Calculated properties

Q: What does r2SCAN (CP2K, relaxed) give for the Si⁰–Si²⁺–O pathway for silicon migration (entry 38, Si–Si distance of 2.34 Å and Si–O–Si angle of 143°) in model A of the interface between (001) silicon and SiO2?
A: The formation energy relative to the atom in crystalline Si is 4.01 eV and the energy change in the hop is 0.358 eV.